Simulation summary

compound	symmetry	expt.	theory	result
D019 Fe3Ge	-	saturation moment per atom = 1.43 μB (Ni3Sn type)	r2SCAN	net magnetic moment μ 1.91 μB/atom
Hf-Zn compound HfZn	Pm-3m	-	Meep, on r2SCAN	wire-grid polarizer extinction ratio at 365 nm 26.5 dB; pass-axis transmittance of the wire grid at 365 nm 66 %